Computed values

We ran MACE-MPA-0 (machine-learned potential) on tetragonal TaTi2W2 in No. 139 and found that its G_Hill is 46.22 GPa, its polycrystalline Young's modulus (Hill) is 122.8 GPa, its elastic stiffness coefficient c11 is 249.0 GPa, its elastic stiffness coefficient c12 is 89.47 GPa, its elastic stiffness coefficient c13 is 77.66 GPa and its elastic stiffness coefficient c33 is 138.8 GPa. We ran MACE-MPA-0 (machine-learned potential) on cubic O8Pb6Si in No. 216 and found that its G_Hill is 16.99 GPa, its polycrystalline Young's modulus (Hill) is 43.39 GPa, its elastic stiffness coefficient c11 is 48.46 GPa, its elastic stiffness coefficient c12 is 24.49 GPa, its elastic stiffness coefficient c44 is 21.46 GPa and its Voigt-Reuss-Hill Poisson ratio ν_VRH is 0.277. When PtAlSn in F-43m is calculated with PET-OMAD-S (machine-learned potential), the G_Hill is 29.79 GPa, the polycrystalline Young's modulus (Hill) is 82.44 GPa, the highest Γ-point phonon frequency of the simulation cell is 264.1 cm⁻¹, the energy relative to the composition-weighted average of PtSn2 and PtAl2 in their Fm-3m forms is -1.236 meV atom⁻¹, the Voigt-Reuss-Hill Poisson ratio ν_VRH is 0.384 and the polycrystalline longitudinal elastic wave velocity vl is 4.032 km/s. We ran PBEsol on tetragonal Pb7S8Sn in No. 123 and found that its G_Hill is 32.39 GPa, its polycrystalline Young's modulus (Hill) is 82.32 GPa, its elastic stiffness coefficient c11 is 146.1 GPa, its elastic stiffness coefficient c12 is 17.22 GPa, its elastic stiffness coefficient c13 is 15.92 GPa and its elastic stiffness coefficient c33 is 148.2 GPa. When MgLaAgSi2 in I-4m2 is calculated with MACE-MPA-0 (machine-learned potential), the G_Hill is 49.72 GPa, the polycrystalline Young's modulus (Hill) is 122.9 GPa, the elastic stiffness coefficient c11 is 142.6 GPa, the elastic stiffness coefficient c12 is 42.17 GPa, the elastic stiffness coefficient c13 is 49.26 GPa and the elastic stiffness coefficient c33 is 131.3 GPa. We ran SevenNet-0 (machine-learned potential) on AlSn3C3N in Pm and found that its G_Hill is 74.59 GPa, its polycrystalline Young's modulus (Hill) is 192.5 GPa, its Voigt-Reuss-Hill Poisson ratio ν_VRH is 0.290, its empirically predicted hardness HV is 11.26 GPa, its polycrystalline longitudinal elastic wave velocity vl is 6.516 km/s and its polycrystalline transverse sound velocity is 3.543 km/s. We ran PBEsol on rhombohedral Ba2CuFO2 in No. 166 and found that its G_Hill is 13.39 GPa, its polycrystalline Young's modulus (Hill) is 36.91 GPa, its elastic stiffness coefficient c11 is 82.23 GPa, its elastic stiffness coefficient c12 is 54.39 GPa and its elastic stiffness coefficient c13 is 39.34 GPa. When monoclinic Bi2Ir2SSe in No. 4 is calculated with PET-MAD-S 1.6 (machine-learned potential), the G_Hill is 77.41 GPa, the polycrystalline Young's modulus (Hill) is 193.4 GPa, the highest Γ-point phonon frequency of the simulation cell is 295.6 cm⁻¹, the energy relative to the composition-weighted average of IrBiSe and IrBiS in their P213 forms is 10.40 meV atom⁻¹, the Voigt-Reuss-Hill Poisson ratio ν_VRH is 0.249 and the polycrystalline longitudinal elastic wave velocity vl is 4.342 km/s. We ran PET-OMAD-S (machine-learned potential) on InScB2N4 in I-42m and found that its G_Hill is 80.37 GPa, its polycrystalline Young's modulus (Hill) is 214.1 GPa, its elastic stiffness coefficient c11 is 289.8 GPa, its elastic stiffness coefficient c12 is 166.5 GPa, its elastic stiffness coefficient c13 is 143.7 GPa and its elastic stiffness coefficient c33 is 451.1 GPa. When orthorhombic BeS4Zn3 in No. 38 is calculated with SevenNet-0 (machine-learned potential), the G_Hill is 34.13 GPa, the polycrystalline Young's modulus (Hill) is 88.91 GPa, the Voigt-Reuss-Hill Poisson ratio ν_VRH is 0.302, the polycrystalline longitudinal elastic wave velocity vl is 5.715 km/s, the polycrystalline transverse sound velocity is 3.041 km/s and the θD from elastic constants is 380.8 K. When BaHOAt in C2/m is calculated with PBEsol, the G_Hill is 4.28 GPa, the polycrystalline Young's modulus (Hill) is 11.96 GPa, the highest Γ-point phonon frequency of the simulation cell is 3618 cm⁻¹, the Voigt-Reuss-Hill Poisson ratio ν_VRH is 0.396, the polycrystalline longitudinal elastic wave velocity vl is 2.134 km/s and the polycrystalline transverse sound velocity is 0.886 km/s. When rhombohedral BeMg3S3Se in No. 160 is calculated with PET-OMat-S (machine-learned potential), the G_Hill is 17.97 GPa, the polycrystalline Young's modulus (Hill) is 48.70 GPa, the elastic stiffness coefficient c11 is 78.80 GPa, the elastic stiffness coefficient c12 is 44.18 GPa, the elastic stiffness coefficient c13 is 36.61 GPa and the elastic stiffness coefficient c33 is 116.2 GPa. When rhombohedral GeHfO3 in No. 160 is calculated with PET-OMAD-S (machine-learned potential), the G_Hill is 48.47 GPa, the polycrystalline Young's modulus (Hill) is 128.8 GPa, the elastic stiffness coefficient c11 is 245.8 GPa, the elastic stiffness coefficient c12 is 138.9 GPa, the elastic stiffness coefficient c13 is 78.79 GPa and the elastic stiffness coefficient c33 is 133.4 GPa. When ZrPdSn in P63mc is calculated with PET-OMAD-S (machine-learned potential), the G_Hill is 47.59 GPa, the polycrystalline Young's modulus (Hill) is 125.2 GPa, the relative energy vs. the F-43m polymorph is 46.24 meV atom⁻¹, the Voigt-Reuss-Hill Poisson ratio ν_VRH is 0.316, the polycrystalline longitudinal elastic wave velocity vl is 4.450 km/s and the polycrystalline transverse sound velocity is 2.309 km/s. We ran PET-OMat-S (machine-learned potential) on rhombohedral BaGaLiNi in No. 160 and found that its G_Hill is 10.25 GPa, its polycrystalline Young's modulus (Hill) is 28.06 GPa, its elastic stiffness coefficient c11 is 70.11 GPa, its elastic stiffness coefficient c12 is 42.30 GPa, its elastic stiffness coefficient c13 is 19.58 GPa and its elastic stiffness coefficient c33 is 41.25 GPa. We ran MACE-MPA-0 (machine-learned potential) on cubic CuLa2Pd in No. 225 and found that its G_Hill is 15.89 GPa, its polycrystalline Young's modulus (Hill) is 43.43 GPa, its elastic stiffness coefficient c11 is 78.80 GPa, its elastic stiffness coefficient c12 is 41.79 GPa, its elastic stiffness coefficient c44 is 14.36 GPa and its Voigt-Reuss-Hill Poisson ratio ν_VRH is 0.366.